Simulation summary

Task: estimate the DFT-PBEsol result for AlCo2W (Fm-3m).
Answer: magnetic moment 0.45 μB per atom

Task: estimate the DFT (LDA) result for CrTe3Se8 (P-3m1).
Answer: magnetic moment 0.17 μB per atom

Q: What does DFT (r2SCAN) give for PuNaCO5 (P63/mmc) (+3.6% biaxial strain in the (11-20) plane, other dimensions held)?
A: The magnetic moment is 0.38 μB per atom.

Q: What does MS-B86bl give for Al6Ir3Co3Ta4 (C2)?
A: The magnetic moment is 0.31 μB per atom.

Task: estimate the DFT (r2SCAN) result for HgFe4Ta (F-43m) (on the lattice of TaFe4Zn).
Answer: magnetic moment 1.23 μB per atom

Task: estimate the v2-sregTM result for Al3AgCo2 (P3m1).
Answer: magnetic moment 0.55 μB per atom

Q: What does SCAN+rVV10 give for iron(III) antimonate (I41md) (remark: doubtful: a missing or small moment may come from starting with too little spin, or none)?
A: The magnetic moment is 0.50 μB per atom.

Task: estimate the rMS-RPBEl result for WCrPb2O6 (Fm-3m) (+1.6% uniaxial strain along [110]).
Answer: magnetic moment 0.20 μB per atom